Simulation summary

| Crystal | Space group | Case | Theory | Remark | Change in relaxed ideal work of fracture per Au atom (energy at the new surface minus that in the bulk, negative if embrittling) [eV] | Relative change in relaxed work of separation with respect to the pure crystal [%] |
|---|---|---|---|---|---|---|
| hexagonal cobalt (Co) | #194 | cleavage through a sheet of Au on Co sites in the (0001) plane, Au coverage 4.78 atoms nm⁻² or 1 per 4 primitive 1×1 cells, no net cell charge, cleavage through a 1.98 Å interlayer gap | r2SCAN+rVV10 on rescaled PBEsol geometries | the same calculation in PBEsol missed its lab check | -1.22 | -18.2 |